DFT results

Calculations on LiPaPN in P4/nmm with DFT-r2SCAN yield an electron effective mass m* of 0.80 m₀.
With r2SCAN+rVV10, we obtain for Na₂Ag₂ThSe₄ in C2/m an electron effective mass m* of 0.45 m₀.
Calculations on ZnPdF₄ in C2/c with DFT-r2SCAN yield an electron effective mass m* of 7.40 m₀.
Calculations on Rb2RuBrCl5 in I4mm with r2SCAN+rVV10 yield an electron effective mass m* of 14.00 m₀.
With r2SCAN+rVV10, we obtain for BaSrS₂ in P6₃/mmc an electron effective mass m* of 0.58 m₀.
With r2SCAN+rVV10, we obtain for Ag₄SCl₂ in P2₁/m an electron effective mass m* of 0.46 m₀.
Calculations on sanguite (KCuCl₃) with DFT-r2SCAN yield an electron effective mass m* of 17.00 m₀.
Calculations on Rb₃SmY₂S₆ in C2/m with r2SCAN+rVV10 yield an electron effective mass m* of 0.56 m₀.
With DFT-r2SCAN, we obtain for NpTaO₄ in P2/c an electron effective mass m* of 2.70 m₀.
With r2SCAN+rVV10, we obtain for K₃AsSe₄ in Pnma an electron effective mass m* of 0.77 m₀.
Calculations on Rb₂LiNpS₄ in P2/m with r2SCAN+rVV10 yield an electron effective mass m* of 9.90 m₀.
Calculations on Rb₂FeCrSe₄ in Fddd with r2SCAN+rVV10 yield an electron effective mass m* of 2.40 m₀.
With DFT-r2SCAN, we obtain for Rb₅Tl₃O in Cmcm an electron effective mass m* of 0.56 m₀.
Calculations on MgFeTeO₆ in P312 with r2SCAN+U yield an electron effective mass m* of 3.60 m₀.
With r2SCAN+rVV10, we obtain for RbTlAu2I4 in I222 an electron effective mass m* of 1.00 m₀.
With DFT-r2SCAN, we obtain for Mg₃ZnO₄ in P4/mmm an electron effective mass m* of 0.36 m₀.
Calculations on AgCrS₂ in R3m with DFT-r2SCAN yield an electron effective mass m* of 0.71 m₀.
Calculations on BiMoO₄F in P2₁/c with DFT-r2SCAN yield an electron effective mass m* of 1.50 m₀.
Calculations on Ca₂Mg₃H₁₀ in C2/m with DFT-r2SCAN yield an electron effective mass m* of 0.81 m₀.
With r2SCAN+rVV10, we obtain for C₆H₄Cl₂N₂Ni in Pnma an electron effective mass m* of 3.70 m₀.
Calculations on Ba₂Pb₂YCu₃O₈ in P222₁ with DFT-r2SCAN yield an electron effective mass m* of 0.95 m₀.
With DFT-r2SCAN, we obtain for K₂Sn(BO₃)₂ in R3̄m an electron effective mass m* of 0.48 m₀.
Calculations on Rb₄As₂S₅ in Cm with r2SCAN+rVV10 yield an electron effective mass m* of 1.10 m₀.
Calculations on Ca2PCl in C2/c with r2SCAN+rVV10 yield an electron effective mass m* of 0.47 m₀.